Computed values

Calculations on Li2ZnGe (F-43m) with PBEsol yield a density of states within about 0.4 eV of the Fermi energy of 0.065 states/eV per atom.
With PBE, we obtain for Co2CuAuIn3Al3 (Pm) an E_form of -0.15 eV per atom.
With PET-OMat-S (machine-learned potential), we obtain for Ni2AuSn (Cmcm) an atomic volume of 14.9 Å^3/atom.
Calculations on the (1 0 0) ordered In0.5Ga0.5S0.5Te0.5 surface (Pmn21) (film 6.1 angstroms in thickness) with PBEsol yield an ionization potential (IP) of 5.11 eV.
Calculations on the (0 1 0) ordered AlAs0.75Sb0.25 surface (Cm) (film 4.1 angstroms in thickness) with PBE yield a surface formation energy of 0.51 J m⁻².
With SCAN, we obtain for TiMo2NbS8 (P3m1) a density of states within about 0.4 eV of the Fermi energy of 0.283 states/eV per atom.
Calculations on the (0 1 0) LiBeBO3 surface (P-1) (film 7.9 angstroms in thickness) with PBE yield an ionization potential (IP) of 5.67 eV.
With MACE-MPA-0 (machine-learned potential), we obtain for ordered Sn0.5Si0.25Ge0.25O2 (Pmmm) a bulk elastic modulus of 202 GPa.
In experiments on ZrO2 (phase not stated), the density is 5.8 g/cm³ (fused material). Calculations on rutile-type ZrO2 (P42/mnm) with PBE yield an a of 4.903 angstrom, a c-axis lattice parameter of 3.266 angstrom, a mass per unit volume of 5.212 g cm⁻³, an average nearest-neighbor distance ⟨dNN⟩ of 2.117 angstrom and a minimum distance between any two atoms of 2.117 angstrom.
Calculations on a sheet of Si3H (with F for the outermost H) with PBE yield an electron affinity χ of 5.72 eV.
Calculations on beryllium on the aluminum site in ordered In0.5Al0.5As (P-3m1) (on 1 of 9 sublattice sites) with PBEsol (remark: doubtful) yield a density of states within about 0.4 eV of the Fermi energy of 0.406 states/eV per atom.
With rev-vdW-DF2, we obtain for hydrogen on the oxygen site (site 1 of 5) in SnWO5 (Pmma) (10% H-doped) an a of 3.870 angstrom, a unit-cell parameter b of 3.644 angstrom and an average nearest-neighbor distance at the 2-coordinate dopant site of 1.954 angstrom.